DFT results

IrCaSiN (space group P4/nmm)
functional: DFT (r2SCAN)
average interband dielectric loss factor ε″ over the 800–2500 nm band: 12